First-principles data

compound  space group  case  method  result
InGa₂Al₃P₆  P4̄m2  Ni incorporated on the Ga sublattice, site fraction 1/4  r²SCAN  unit cell dimension a 3.934 Å; c 16.15 Å; avg. dopant–NN distance (4 neighbors) 2.205 Å; relative change in volume per atom -2.017 %
Ga₆AlSb₇  Imm2  In incorporated on the Ga sublattice (site 2 of 3), site fraction 1/12  r²SCAN  unit cell dimension a 4.367 Å; lattice parameter b 30.52 Å; c 6.164 Å; avg. dopant–NN distance (4 neighbors) 2.796 Å; relative change in volume per atom 1.475 %
ordered Pd₂ZnSn₀.₅Ge₀.₅  P4/mmm  Cd incorporated on the Zn sublattice (8-fold site), site fraction 1/8  r²SCAN  unit cell dimension a 4.403 Å; c 6.388 Å; avg. dopant–NN distance (8 neighbors) 2.749 Å; relative change in volume per atom 1.368 %
Mg₂YAu  F4̄3m  Ca incorporated on the Y sublattice, site fraction 1/8  r²SCAN  unit cell dimension a 6.997 Å; avg. dopant–NN distance (8 neighbors) 3.058 Å; relative change in volume per atom 0.678 %
In2Ga3AlP6  Pm  -  r²SCAN  unit cell dimension a 6.875 Å; lattice parameter b 3.958 Å; c 9.720 Å
S  P3₂  substitutional Mg impurity (site 1 of 2), site fraction 1/27  r2SCAN+D3(BJ)  unit cell dimension a 7.597 Å; c 4.320 Å; avg. dopant–NN distance (2 neighbors) 2.433 Å; relative change in volume per atom 0.087 %
YScCu2O4  P-3m1  Zn substituting for Cu, 1 in 8  GGA-PBEsol  unit cell dimension a 3.358 Å; c 11.37 Å; avg. dopant–NN distance (2 neighbors) 1.915 Å; relative change in volume per atom 0.373 %
Hf₂GaC  R3m  Ge incorporated on the Ga sublattice, site fraction 1/7  r²SCAN  unit cell dimension a 3.268 Å; c 21.00 Å; avg. dopant–NN distance (13 neighbors) 3.170 Å; relative change in volume per atom -0.422 %